Calculations on ZnAg [Pm3̄m, No. 221] (on the lattice of CuZn) with GGA-PBEsol yield a density of states N(E) averaged over approximately EF ± 0.2 eV of 0.218 states/eV per atom and an avg. Fermi velocity vF of 14.61 10⁵ m/s.